First-principles data

With r²SCAN+rVV10, we obtain for K3FeO3 in No. 12 a theoretical density of 3.02 g cm⁻³, a ΔE vs. competing phases of 10 meV per atom and a cohesive energy of the solid of 3.98 eV atom⁻¹.
Calculations on WReB4 in No. 51 with DFT (r2SCAN) yield a net magnetic moment μ of 0.00 μ_B/atom.